Simulation summary

Crystal	Symmetry	Theory	Remark	Magnetic moment per atom [μB per atom]
SrMg9Pd3	C2/m	r²SCAN	-	0.0
MgTaRuIr	F-43m	r²SCAN	-	0.0
Ca8Cd7As6Se6	Cm	r²SCAN	-	0.0
Nb5MoC6	Cmcm	LDA	-	0.0
FeAu	P4/nmm	r²SCAN	-	1.5
Li2HoYTe4	P3m1	r2SCAN+rVV10	4f moments left out	0.0
cubic SrF2	Fm-3m	r²SCAN	-	0.0
Sc3V11C12	R-3	r²SCAN	-	0.0